PBE0-D3(BJ)/SMD//B3LYP-D4 with 12 explicit outer waters gives the [WOF3(OH)(H2O)]/[WOF3(OH)(H2O)]⁻ couple in aqueous solution (remark: the method's mean absolute error on like measurements is 0.19 V) a standard electrode potential relative to the standard hydrogen electrode (SHE) of -0.42 V. DFT-r2SCAN predicts that an O atom (bonded to 4 In; 2.61 Å from the defect) at an O vacancy holding two H (charge 0; as two H on metals; the missing O was bonded to 3 In and 1 Zn; nearest metals In at 2.2 Å, Zn at 2.2 Å, In at 2.3 Å, In at 2.5 Å and Ga at 3.2 Å) in amorphous oxide with a metal composition of In:Ga:Zn = 4:1:1 (remark: such values missed their lab check; a learned potential made the glass) has a ¹⁷O QCC (C_Q) of 1.84 MHz and a quadrupolar asymmetry parameter ηQ of 0.65. rev-vdW-DF2 gives trimethylindium (TMIn) adsorbed on a bare Re(0001) slab (coverage 0.95 per nm², reacted: split into InCH3 (on Re) and 2 × CH3 (on Re), 2 In-C bonds opened) a shortest interfacial In-Re bond, adsorbate In to substrate Re of 2.83 Å. TASK on r2SCAN geometries gives BAs:Si (F-43m, [Si] = 1.1×10²¹ cm⁻³, 3.12% of the As sublattice) (periodic neutral impurities, r2SCAN lattice of the undoped host, spin-orbit coupling neglected) (remark: the same calculation in HSE06 missed its lab check) a calculated change in Eg with doping (host-like valence edge to host-like conduction edge) of -0.056 eV. HSE06 on r2SCAN geometries predicts that an O atom (bonded to 1 In and 3 Zn; 3.07 Å from the defect) at an O vacancy (charge +2; the missing O was bonded to 1 In and 2 Zn; nearest metals Zn at 2.0 Å, Zn at 2.1 Å, In at 2.3 Å, Zn at 3.2 Å and In at 3.6 Å) in a-InZnO (In:Zn = 5:1) (remark: such values missed their lab check; a learned potential made the glass) has a ¹⁷O QCC (C_Q) of -3.34 MHz. DFT-HSE06 gives nitrogen on the oxygen site near the interface of a-SiO2 on a-InGaZnO4 (6.5 Å into the amorphous InGaZnO4 from interface 1, at a site bonded to 1 Ga + 1 In + 1 Zn, Fermi level at the VBM of amorphous InGaZnO4, against N2 molecules and O2 molecules) (remark: one site in one model; includes a wider rearrangement of the stack; a lower state of another sort isn't counted; not converged with the cell's size; an unsure charge correction; not checked against measurements) a ΔHf (q = +5) of -6.59 eV. r2SCAN+rVV10 gives a neutral Sb atom on N's site in H-covered AlN(000-1) (θ(H) = 3/4 of atop sites, 1.00 nm² surface cell) (remark: includes a rearrangement of the surface) a mean length of the Sb atom's bonds to the host (in the top atomic layer (a covered site)) of 2.76 Å, a mean length of the Sb atom's bonds to the host (in the top atomic layer (a threefold site)) of 2.63 Å, a mean length of the Sb atom's bonds to the host (in the third atomic layer) of 2.41 Å and a mean length of the Sb atom's bonds to the host (in the fifth atomic layer) of 2.39 Å. DFT (LDA) gives calcium and germanium co-doped zinc blende GaN, 4.17 at.% Ca and 4.17 at.% Ge on the cation sublattice (σ = 0, single SQS configuration, Ga44Ca2Ge2N48) (remark: not checked against measurements) an a of 4.483 Å. DFT-r2SCAN predicts that a defect pair of O-site F and a H interstitial (F_O–H_i) in wurtzite BeO (charge 0, Cs symmetry, local vibrational mode: the highest of 3, an asymmetric Be-H-Be stretch) (remark: rough, as the stretch pulls hard on its neighbours) has a H→D isotope shift of the defect's harmonic vibrational frequency of -683.7 cm⁻¹ and a H/D wavenumber ratio in the harmonic approximation on deuteration of the defect of 1.389. DFT-PBEsol gives Zn cluster with 2 atoms on Ti(0001) (lowest-energy 2D structure, lying flat) (remark: the program warned about an electronic state; the slab's magnetism may be an artefact) a minimum intra-cluster Zn-Zn bond length of 2.79 Å, a minimum distance to surface Ti atoms of 2.57 Å, a net Hirshfeld spin moment of the cluster of 0.0 μB and a cluster adhesion energy referenced to the unrelaxed gas-phase cluster in its supported shape (positive means bound) of 3.68 eV. r2SCAN with HSE06 band edges + a polaron self-interaction correction gives Zn-site Sc (ScZn) in zincblende ZnS (remark: such peaks were too low in GaN; this method missed its lab check on levels) a peak emission energy Eem for hole capture at charge 0 (if radiative) of 2.31 eV. r2SCAN+rVV10 gives a free-standing (0001) film of 6 cation layers cut from wurtzite (P63mc) ZnO (2×2 cell, with 1 × (F⁻ added on the positive face and H⁺ added on the negative face) per 36 Å² cell) (remark: not checked against measurements) an average Bader charge per cation in cation layer 1 from the P+ surface of 1.27 e, an average Bader charge per cation in cation layer 2 from the P+ surface of 1.26 e, an average Bader charge per cation in cation layer 3 from the P+ surface of 1.27 e, an average Bader charge per cation in cation layer 4 from the P+ surface of 1.27 e, an average Bader charge per cation in cation layer 5 from the P+ surface of 1.27 e and an average Bader charge per cation in cation layer 6 from the P+ surface of 1.29 e. r2SCAN molecular dynamics predicts that one impact of a neutral 50 eV Ar atom on F-terminated Si(100)-(2×1) (one F per dimer atom) (incident along the surface normal, aim point 0.1 Å from the topmost Si, trajectory 0.59 Å from F (1.5 Å above the top) and 0.10 Å from a top Si, T = 0 K, depth measured down from the topmost host atom (negative above)) (remark: one trajectory, not a mean) has a projectile's kinetic energy 0.8 fs into the simulation of 50.01 eV, a projectile's kinetic energy 5 fs into the simulation of 49.87 eV, a projectile's kinetic energy 9.2 fs into the simulation of 48.10 eV, a projectile's kinetic energy 13.6 fs into the simulation of 37.07 eV, a projectile's kinetic energy 16.7 fs into the simulation of 25.59 eV and a projectile's kinetic energy 19.1 fs into the simulation of 19.87 eV. rev-vdW-DF2 predicts that Ir(1,1,1,5,5,5-hexafluoro-2,4-pentanedionate)(CO) on Ir(100) (hfac: hexafluoroacetylacetonate) (remark: this method missed its lab check; a bond is so stretched that an adsorbate may be little more than its pieces) has a ΔE_form, energy zero set by solid Ir and CH4, H2O, HF and H2 gases of 9.32 eV. DFT-r2SCAN predicts that an O atom (bonded to 4 In; 3.28 Å from the defect) at an O vacancy (charge 0; the missing O was bonded to 4 In; nearest metals In at 1.8 Å, In at 1.9 Å, In at 2.2 Å, In at 2.9 Å and In at 3.5 Å) in amorphous In2O3 (remark: such values missed their lab check; a learned potential made the glass; it may ionize in a larger cell) has a ¹⁷O QCC (C_Q) of 2.64 MHz and a quadrupolar asymmetry parameter ηQ of 0.57. DFT-HSE06 gives a defect pair of O-site C and Zr-site Si (CO–SiZr) in monoclinic ZrO2 (charge -1, spin 1/2, on the O site with 4 Zr at a mean 2.21 Å, about C1 symmetry, nucleus: O with 3 Zr at 2.04 to 2.17 Å, 3.12 Å from the atom with the most spin) (remark: this charge is never the stable one) a principal component of A(¹⁷O) with the smallest absolute value of -3.56 MHz, an oxygen-17 hyperfine interaction tensor eigenvalue with the middle absolute value of -3.63 MHz, a principal component of A(¹⁷O) with the largest absolute value of -12.8 MHz and a core correction A1c to the ¹⁷O Fermi-contact hyperfine coupling of 2.33 MHz. RPBE gives a single Co adatom on Co(0001) with a quarter monolayer of Cl (remark: the adatom is only metastable, as it can enter the surface; the adatom is metastable, as it's lower once it enters or rearranges the surface; the added element's arrangement is assumed) a d(ad–Cl), shortest, most stable site of 2.20 Å, a had at the global-minimum site (zero at the clean surface's outermost atom) of -0.04 Å, a net atomic charge from Bader analysis at the most stable site of 0.53 e and an abs(ms) of the adatom from Hirshfeld partitioning, lowest-energy adsorption site of 1.88 μB. DFT-HSE06 gives Ti-site Tc (TcTi) in rutile TiO2 (charge +2, spin 1/2, about C2 symmetry, nucleus: Ti with 6 O at 1.93 to 2.07 Å, 3.63 Å from the atom with the most spin, mean of 4 alike) (remark: hardly checked against measurements for such a metal) an A_iso(⁴⁷Ti) of -2.85 MHz and an A_dip(⁴⁷Ti) (A∥ = A_iso + 2A_dip) of -0.39 MHz. HSE06 on r2SCAN geometries gives an In atom (bonded to 6 O at 2.04 to 2.44 Å) in a-InGaO (In:Ga = 1:5) (pristine structure from quench run 7) (remark: such values missed their lab check, which had only other elements; a learned potential made the glass) a ¹¹⁵In quadrupolar coupling constant C_Q of -297 MHz. r2SCAN on HSE06 geometries gives Al-site Na (NaAl) in sapphire (Al2O3) (charge 0, spin 1, about C1 symmetry, nucleus: O with 3 Al at 1.87 to 1.96 Å and 1 Na at 2.11 Å, with the most spin, mean of 2 alike) (remark: in a test radical the isotropic part was over 25% off the all-electron value) a ¹⁷O A_iso of -39.5 MHz and an anisotropic part b of the ¹⁷O hyperfine interaction (A∥ = a_iso + 2b) of -46.1 MHz. transition-state theory with Eckart tunneling on PBE0-D3(BJ)//ωB97X-D3(BJ) gives the gas-phase ligand exchange Ti(CH3)2Cp2 + SiH2Cl2 → Ti(CH3)Cp2Cl + SiH2ClCH3 (remark: not checked against measurements; part of the path wasn't followed, so the barrier may be higher) a decadic logarithm of the reaction rate constant in cm³ per molecule per second at 100 °C in the high-pressure limit of -21.8, a decadic logarithm of the reaction rate constant in cm³ per molecule per second at 200 °C in the high-pressure limit of -20.5, a decadic logarithm of the reaction rate constant in cm³ per molecule per second at 300 °C in the high-pressure limit of -19.6 and a decadic logarithm of the reaction rate constant in cm³ per molecule per second at 400 °C in the high-pressure limit of -19.0. PBEsol ΔSCF on r2SCAN geometries predicts that a defect pair of Al-site Y and a H interstitial (Y_Al–H_i) in wurtzite AlN (charge -1, atom: N with 3 Al at 1.82 to 1.88 Å and 1 Y at 2.18 Å, 2.2 Å from the defect) (remark: such values missed their lab check) has a N 1s core-electron binding energy shift (ΔCEBE) relative to the pristine lattice of -1.27 eV. r2SCAN+rVV10//rev-vdW-DF2 gives the reaction SiH3CH3* → CH3* + SiH3* on Si-terminated C54-TiSi2(111) precovered with 4.4 CH3CH(CH3)O per nm² (1.36 nm² cell) (remark: the same calculation in rev-vdW-DF2 missed its lab check on clean surfaces' barriers; the layer has a lower arrangement that the search missed; the surface itself rearranges; counts from the reactant's rearranged layer; the top may be too high, as its layer is in a higher form than the reactant's; the search may have missed a lower arrangement of the layer; it binds differently on the clean surface) a ΔETS relative to the clean surface (gas-phase reference for both) of 1.46 eV. r2SCAN+rVV10 with HSE06 band edges predicts that Nb on Ge's site in Ge4SeS3 (space group P-1) (an ordered alloy, on the 2i site with 3 S neighbours at a mean 2.44 Å, in the growth that favours it most, with chemical potentials relative to the elements of -2.6 eV for Nb and 0 eV for Ge) (remark: the defect may not keep this charge in a larger cell; not checked against measurements) has an E_f(q = +3, EF = E_VBM) of 1.97 eV and an E_f(q = -3, EF = E_VBM) of 6.70 eV.